Compound & Symmetry & Method & Average volume per atom [Å³ per atom] \\
\hline
Ni7Au6Ge2 & Fd-3m & DFT-PBE & 14.6 \\